Task: estimate the DFT-HSE06 result for the Al_Si–H complex near the interface between SiO2 and the polar faces of 4H-SiC (in the 4H-SiC, 0.6 Å away from interface 1 with SiO2, Si face (0001)) (remark: one site in one model; its depth differs with its charge; not checked against measurements).
Answer: passivation energy (negative if exothermic) relative to molecular H2, for EF at the 4H-SiC mid-gap -0.22 eV

Task: estimate the DFT-r2SCAN result for H-decorated S_Si near the (001) Si–SiO2 interface (located in Si, interface 1 at a distance of 4.0 Å) (remark: one site in one model; not checked against measurements).
Answer: energy change on passivation, with atoms exchanged with H2 molecules and the Fermi level at the centre of the silicon band gap (negative if energy is released) -0.56 eV